Calculated properties

In2GeTe in I-42d, +1.6% biaxial strain in the (001) plane, other dimensions held
functional: HISS
calculated band-gap energy: 0.6 eV

Sn2GeS2Se4 in P3m1
functional: PET-OMAD-S+D3(BJ) (machine-learned potential)
remark: doubtful: it relaxed to a cell whose proportions differ from the given one's by over 8%
elastic tensor component C44: 14.78 GPa
VRH Poisson's ratio: 0.301

AgCoPd2As2 in P-4m2, on the lattice of RhCoPd2As2
functional: AM05
net magnetization: 0.1 μB/atom

RhB₂ in Pmmn
functional: PBEsol
remark: without LO-TO splitting
ω_max(Γ): 730 cm-1